Relaxed structures from a DFT study of N on O's site near the interface of amorphous Al2O3 on amorphous In3GaZn2O8

They can include metastable forms and reference structures, such as a clean host or a free molecule. Learned potentials proposed many of the starting structures, and made any amorphous part.

A periodic cell (Al104Ga20In60NO315Zn40, net moment 1 μB), relaxed in HSE06:
540
Lattice="11 11 0 -11 11 0 0 0 26.1985" pbc="T T T"
O -3.458 9.461 0.244
O 7.54 9.468 0.245
O 0.331 10.058 0.202
O 0.33 21.06 0.204
In -2.751 3.516 0.399
In -2.758 14.519 0.395
O -5.467 7.179 0.611
O 5.533 7.185 0.608
In 2.588 3.746 0.658
In 2.584 14.746 0.662
Zn -4.069 11.223 0.794
Zn 6.926 11.227 0.803
Zn -7.401 11.332 0.767
Zn 3.603 11.337 0.77
O -1.746 5.159 1.021
Ga -5.254 5.297 1.048
O -1.755 16.163 1.021
Ga -5.256 16.303 1.04
In 3.466 7.464 1.095
O 1.315 7.709 1.133
In -1.613 9.084 1.08
O -5.004 14.189 1.131
O 5.998 14.191 1.142
In 3.463 18.458 1.089
O 1.31 18.707 1.133
In -1.618 20.088 1.082
O 3.875 5.219 1.413
In 0.111 6.004 1.414
O 3.875 16.214 1.417
In 0.101 17.004 1.416
Zn 0.065 2.402 1.614
Zn 0.058 13.397 1.613
O -1.807 2.25 1.711
O -7.726 9.665 1.741
O 3.275 9.669 1.744
O -1.815 13.249 1.702
Zn -9.663 9.707 1.949
Zn 1.337 9.712 1.948
O -7.693 13.024 1.916
O 3.307 13.028 1.922
O 1.063 3.961 2.268
O 1.054 14.956 2.27
O -1.52 7.477 2.396
O -5.13 11.118 2.423
O 5.864 11.127 2.433
O -1.538 18.483 2.4
O -2.128 10.487 2.581
O 8.866 10.492 2.584
O -10.124 11.784 2.576
O 0.871 11.781 2.576
O -4.453 5.665 2.747
Zn -2.513 5.712 2.725
O -4.468 16.665 2.748
Zn -2.528 16.717 2.723
In -5.631 13.117 2.766
In 5.365 13.126 2.779
O -7.088 7.256 3.14
O 3.926 7.262 3.146
Zn 4.146 5.163 3.417
Zn 4.132 16.172 3.424
Zn -2.112 2.696 3.545
Ga -0.665 11.07 3.517
Ga 10.338 11.077 3.505
Ga -8.637 12.525 3.481
Ga 2.355 12.524 3.478
Zn -2.117 13.697 3.536
O 0.593 6.487 3.601
In -6.733 9.423 3.575
O 0.266 9.427 3.635
In 4.272 9.436 3.576
O 0.569 17.483 3.6
O 0.256 20.427 3.632
O -3.83 12.949 3.945
O -1.538 4.48 4.022
O 7.17 12.953 3.952
O -1.557 15.483 4.017
Ga -0.774 7.718 4.104
Ga -0.794 18.721 4.109
O -4.856 8.92 4.196
O 6.147 8.928 4.193
In -3.732 10.689 4.151
In 7.27 10.695 4.162
O -6.253 14.492 4.172
O 4.748 14.509 4.186
In 0.671 4.421 4.306
Zn 2.336 7.086 4.298
O -7.462 11.327 4.285
O 3.533 11.334 4.291
In 0.654 15.416 4.308
Zn 2.312 18.085 4.282
O -0.957 1.462 4.621
In -4.542 6.891 4.577
In 6.439 6.9 4.58
O -0.953 12.473 4.615
O 2.69 5.252 4.83
O 2.666 16.253 4.83
O 1.784 2.563 4.891
O 1.783 13.566 4.886
O -2.437 7.131 4.989
O -2.454 18.131 4.997
O -8.064 8.679 5.216
O 2.956 8.687 5.231
Zn 1.2 9.477 5.388
Zn 1.185 20.477 5.386
O -2.159 10.166 5.583
O 8.826 10.161 5.606
In -4.685 13.871 5.612
In 6.327 13.875 5.622
O -4.109 4.983 5.678
O -4.139 15.986 5.672
O -0.143 8.084 5.886
O -0.158 19.084 5.887
Zn -6.652 11.483 6.04
O -4.626 11.493 5.993
Zn 4.341 11.5 6.046
O 6.36 11.487 6
In -2.012 4.958 6.06
In -2.038 15.965 6.053
In 3.121 3.874 6.23
O -5.838 6.89 6.228
In 3.131 14.872 6.215
O 0.136 4.852 6.277
O 5.182 6.939 6.266
O 0.107 15.839 6.277
Zn 1.175 1.585 6.543
In -1.841 12.04 6.485
In 9.174 12.032 6.499
Zn 1.17 12.587 6.528
O -6.481 13.372 6.601
O 4.531 13.384 6.611
O -2.875 2.931 6.758
In -2.095 8.393 6.819
O -2.885 13.94 6.751
In -2.113 19.393 6.839
O -9.843 10.644 6.874
O 1.168 10.651 6.87
Zn 0.392 6.565 7.065
In -7.105 8.206 7.089
In 3.905 8.253 7.12
Zn 0.374 17.555 7.055
Zn -5.123 5.453 7.303
Zn -5.132 16.463 7.305
O -0.396 2.053 7.492
O -0.397 13.03 7.492
O -1.631 6.398 7.637
O -6.64 10.22 7.553
O 4.33 10.283 7.603
O -1.654 17.398 7.635
O 2.13 2.826 7.768
O 2.134 13.82 7.752
O 1.793 18.726 7.846
O 1.792 7.76 7.864
O -3.805 8.712 7.932
O 7.187 8.738 7.976
In -4.537 10.733 7.991
In 6.458 10.752 8.008
O 4.178 4.699 8.064
O 4.183 15.7 8.07
Ga 0.935 9.465 8.223
Ga 0.94 20.436 8.213
O -2.626 11.544 8.402
O 8.381 11.548 8.417
In -6.983 13.5 8.691
In 4.015 13.525 8.699
O -0.812 9.132 8.785
In -3.221 13.767 8.85
O -0.806 20.112 8.782
O -4.163 4.82 8.916
O -5.028 12.698 8.932
O 5.97 12.71 8.934
In 7.794 13.767 8.855
O -4.181 15.813 8.917
In 0.382 2.987 9.13
In 0.367 13.993 9.112
Zn -2.343 5.577 9.248
O -6.591 7.953 9.179
O 4.388 8.017 9.211
Zn -2.368 16.583 9.249
O -1.557 3.822 9.735
O -1.57 14.825 9.717
Zn 2.254 7.517 9.812
In -4.428 8.095 9.821
O -9.148 9.567 9.818
O 1.836 9.64 9.832
In -6.999 10.013 9.807
O -7.671 11.94 9.839
Zn 2.238 18.474 9.804
In 6.553 8.139 9.87
In 3.97 10.086 9.852
In 4.789 5.222 10.024
O 3.294 12.046 9.976
In 4.798 16.218 10.032
O -4.894 10.117 10.15
O 6.076 10.167 10.181
In -1.743 11.095 10.206
In 9.299 11.099 10.207
O -0.039 1.25 10.302
Ga -0.874 8.07 10.342
O -0.113 12.292 10.336
Ga -0.868 19.048 10.34
O 1.772 3.831 10.409
O -2.505 7.182 10.406
O 1.789 14.766 10.394
O -2.516 18.188 10.408
O 0.501 6.939 10.647
Zn -9.38 11.361 10.644
O 0.492 17.891 10.633
Zn 1.544 11.437 10.663
O -6.43 14.263 10.696
O 4.598 14.267 10.707
Zn -5.074 12.634 10.925
Zn 5.956 12.642 10.928
O -3.047 12.676 10.9
O 7.984 12.679 10.9
O 3.182 6.337 11.035
O 3.185 17.317 11.046
O -5.009 6.506 11.134
O 5.98 6.506 11.132
O -1.185 9.521 11.527
O -1.172 20.509 11.52
Ga 2.969 13.82 11.566
Ga -8.041 13.941 11.602
In -1.819 2.997 11.913
In 1.356 5.389 11.873
In -1.807 13.975 11.886
In 1.389 16.327 11.853
O -7.282 9.523 12.008
O 3.711 9.533 12.016
Zn -3.171 6.433 12.166
N -8.962 12.405 12.223
Zn -3.169 17.415 12.158
In -6.532 7.471 12.289
In 4.456 7.475 12.29
O 2.099 12.353 12.305
O -0.176 14.993 12.44
O -0.172 3.993 12.461
O -3.064 15.553 12.628
O -3.061 4.571 12.652
O 6.2 8.539 12.731
O -5.677 12.212 12.695
O 5.35 12.223 12.692
O -4.8 8.531 12.753
Zn -5.499 10.32 12.806
Zn 5.505 10.331 12.797
O 2.886 15.141 12.846
O 2.906 4.266 12.86
O -1.003 1.421 13.331
Ga -1.098 8.981 13.314
O -0.979 12.414 13.311
Ga -1.102 19.974 13.308
O -2.323 7.6 13.519
O -2.331 18.594 13.512
Ga 0.814 1.459 13.622
Ga 0.842 12.459 13.6
In -8.551 9.42 13.654
In 2.456 9.451 13.665
O 0.605 8.406 13.757
O 0.6 19.392 13.753
O 0.819 5.706 14.01
O 3.398 7.532 14.017
O 0.854 16.684 14.003
O 3.393 18.509 14.008
Al -0.062 4.227 14.188
Ga -5.103 13.024 14.216
Ga 5.89 13.04 14.217
Al -0.06 15.223 14.164
Al -3.506 4.219 14.32
O -5.332 14.869 14.257
O 5.661 14.885 14.266
Al -3.497 15.21 14.302
Zn 3.857 4.503 14.411
Zn 3.829 15.479 14.388
O -3.299 13.411 14.46
O 7.693 13.423 14.475
In -3.891 8.521 14.615
In 7.103 8.517 14.604
O -9.615 10.972 14.555
O 1.354 10.974 14.566
O -4.653 10.474 14.69
O 6.342 10.466 14.688
O 0.933 13.896 14.744
O 0.928 2.899 14.768
O -1.591 9.947 14.837
O 9.416 9.947 14.829
Al 0.719 7.111 14.969
Al 0.723 18.092 14.957
O -1.562 4.482 15.1
O -1.567 15.488 15.057
In -1.857 12.091 15.217
In 9.128 12.092 15.232
O -3.731 5.697 15.39
O -3.736 16.693 15.376
O -7.947 9.371 15.722
O 3.048 9.385 15.734
O 4.043 5.783 15.937
O -0.818 7.27 15.884
Al -7.378 7.626 15.858
Al 3.624 7.638 15.864
O -5.754 12.578 15.944
O 5.238 12.578 15.94
O 4.036 16.77 15.923
O -0.817 18.259 15.868
Al -2.043 5.976 15.985
O -5.394 7.68 15.96
O 5.612 7.688 15.961
Al -2.044 16.967 15.963
O 1.906 6.88 16.217
O 1.902 17.876 16.216
O 3.009 3.54 16.297
Al -1.253 8.979 16.32
Al -9.172 10.531 16.265
Al 1.813 10.539 16.271
Al -4.853 11.072 16.312
Al 6.138 11.072 16.306
O 3.002 14.533 16.292
Al -1.246 19.971 16.306
Al -5.25 5.86 16.416
Al 5.76 5.868 16.42
Al 1.218 2.653 16.528
Al 1.215 13.653 16.505
O -2.942 8.488 16.633
O 8.065 8.493 16.626
O -0.622 2.072 16.704
Al 2.367 5.202 16.715
O -0.621 13.077 16.687
Al 2.364 16.197 16.711
O -3.172 11.416 16.799
O 7.817 11.42 16.8
O 0.276 9.736 16.94
O -8.949 12.15 16.883
O 2.041 12.155 16.892
O 0.282 20.73 16.928
O 0.641 4.334 17.049
Al -6.462 13.879 16.966
Al 4.532 13.877 16.966
O 0.64 15.324 17.046
O -5.271 15.193 17.241
O 5.722 15.19 17.242
Al -1.233 3.603 17.384
O -5.515 9.854 17.403
O 5.485 9.858 17.405
Al -1.228 14.595 17.395
Al -4.482 8.282 17.502
Al 6.527 8.291 17.499
O -2.116 16.177 17.548
O -2.118 5.187 17.571
O -2.964 13.904 17.834
O 8.032 13.91 17.83
O -7.168 7.76 17.87
O 3.83 7.767 17.872
O -4.396 6.42 17.979
O -4.386 17.426 17.976
Al -3.748 4.476 18.128
Al -3.741 15.473 18.124
O -8.421 10.272 18.214
O 2.576 10.279 18.225
Al -6.931 9.413 18.344
Al 4.068 9.42 18.346
Al -3.092 12.25 18.35
Al 7.904 12.256 18.35
O 2.528 5.324 18.465
O -6.806 13.049 18.461
O 4.192 13.048 18.463
O 2.528 16.319 18.462
Al 0.819 9.645 18.678
Al -8.468 12.149 18.713
Al 2.53 12.154 18.72
Al 0.82 20.641 18.667
O 1.418 2.595 18.796
O 1.418 13.594 18.821
Al 2.684 6.985 18.959
Al 2.684 17.98 18.957
Al 1.079 4.395 19.084
Al 1.083 15.391 19.089
O -0.806 3.52 19.182
O 1.307 8.027 19.171
O -4.544 11.637 19.164
O 6.455 11.641 19.168
O -0.808 14.518 19.189
O 1.308 19.025 19.165
O -4.209 8.563 19.254
O 6.797 8.568 19.253
O -0.866 9.121 19.275
O -0.863 20.121 19.271
O -1.683 11.915 19.37
O 9.316 11.913 19.364
Al -0.125 1.877 19.529
O 0.022 5.785 19.454
Al -0.124 12.877 19.547
O 0.022 16.782 19.451
O -10.227 11.23 19.554
O 0.767 11.229 19.57
Al -3.812 6.835 19.704
Al -3.809 17.838 19.701
O -3.526 4.776 19.881
Al -1.587 5.072 19.944
Al -0.36 7.469 19.914
O -3.52 15.776 19.877
Al -0.357 18.468 19.91
O -2.1 6.841 20.035
Al -5.94 12.579 19.971
Al 5.058 12.58 19.975
Al -1.585 16.072 19.951
O -2.096 17.84 20.033
O -6.497 9.397 20.137
O 4.505 9.399 20.138
Al -4.648 10.029 20.285
Al 6.352 10.031 20.287
Al -1.536 10.386 20.263
Al 9.461 10.384 20.258
O -7.67 11.916 20.401
O 3.331 11.918 20.407
O 3.409 6.812 20.555
O 3.406 17.811 20.554
O 1.813 4.341 20.905
O -5.095 6.428 20.884
O 5.909 6.428 20.88
O 1.812 15.345 20.912
O -5.109 13.873 20.972
O 5.888 13.874 20.976
O -3.051 10.242 21.057
O 7.949 10.245 21.058
O 0.428 1.927 21.268
Al -6.202 7.806 21.293
Al 4.8 7.806 21.295
O 0.423 12.928 21.285
Al -4.887 15.674 21.328
Al 6.112 15.673 21.331
O -5.454 11.407 21.38
O 5.547 11.408 21.385
O -8.943 9.851 21.549
Al -7.23 10.519 21.475
Al 3.77 10.519 21.479
Al -10.067 11.215 21.458
Al 0.93 11.214 21.472
O -1.188 4.663 21.625
Al 2.917 5.526 21.646
O 0.123 7.46 21.626
O 2.056 9.852 21.554
O -1.186 15.663 21.629
O 0.126 18.458 21.623
O -0.614 10.432 21.743
O 10.389 10.433 21.733
Al 2.917 16.529 21.652
O -4.867 8.834 21.958
O 6.136 8.834 21.959
Al 1.346 3.124 22.089
Al 1.347 14.126 22.095
O 4.333 4.603 22.218
O 4.332 15.604 22.222
Al -4.512 12.715 22.303
Al 6.487 12.717 22.305
Al 1.672 8.179 22.39
Al 1.672 19.18 22.39
Al 0.079 5.78 22.515
Al 0.081 16.782 22.519
O -7.407 8.289 22.584
O 3.594 8.292 22.584
Al -3.476 9.608 22.643
Al 7.526 9.611 22.645
O -2.855 13.321 22.694
O 8.145 13.322 22.694
O -3.847 4.877 22.838
O 1.852 6.328 22.801
O -3.846 15.878 22.837
O 1.853 17.33 22.808
Al -2.198 4.133 22.983
O -8.268 13.438 23.014
O 2.732 13.44 23.02
Al -2.199 15.133 22.984
O 0.604 4.067 23.332
O -7.046 10.939 23.284
O 3.955 10.941 23.288
O 0.605 15.071 23.338
Al -0.591 10.005 23.431
O -10.01 11.436 23.428
O 0.993 11.435 23.436
Al -0.585 21.014 23.424
O -2.064 8.915 23.461
Al -6.883 14.417 23.517
Al 4.118 14.419 23.523
O -2.059 19.922 23.457
O -4.002 11.105 23.553
O 7.001 11.108 23.556
O -1.23 5.904 23.75
O -5.441 13.402 23.687
O 5.559 13.403 23.691
O -1.23 16.909 23.751
O 0.708 8.822 23.858
Al -8.378 11.875 23.874
Al 2.625 11.878 23.881
O 0.708 19.824 23.858
O -6.035 6.45 24.097
O 4.967 6.455 24.09
Al -4.49 5.773 24.243
Al -6.9 7.916 24.212
Al 4.103 7.921 24.212
Al -4.487 16.78 24.239
Al -5.616 10.813 24.33
Al 5.386 10.82 24.334
Al -2.47 12.529 24.255
Al 8.527 12.529 24.255
Al -1.799 7.395 24.406
Al -1.798 18.402 24.404
O -1.676 3.371 24.603
O -1.196 11.329 24.559
O 9.805 11.331 24.557
O -1.677 14.372 24.603
O -3.49 7.128 24.836
O -5.655 9.111 24.807
O 5.345 9.117 24.807
O -3.49 18.138 24.83
Al 0.06 3.828 24.967
Al 0.06 14.827 24.971
O 2.779 8.055 25.346
Al 0.511 11.591 25.35
O -7.009 14.388 25.301
O 3.99 14.389 25.306
O 2.776 19.053 25.346
Al 0.509 0.591 25.35
O -8.673 11.606 25.547
O -4.424 4.631 25.592
Al 0.978 8.409 25.618
O 2.329 11.61 25.553
O -3.56 12.793 25.64
O 7.442 12.795 25.645
Al -5.336 13.575 25.588
Al 5.668 13.584 25.593
O -4.42 15.643 25.591
Al 0.975 19.41 25.619
O -0.781 7.781 25.783
Al -4.498 8.219 25.814
Al 6.503 8.226 25.813
O -5.831 11.758 25.821
O 5.172 11.764 25.826
O -0.784 18.785 25.785
O 0.429 2.307 25.851
O 0.428 13.306 25.851
O 1.014 4.917 25.976
O 1.01 15.918 25.981
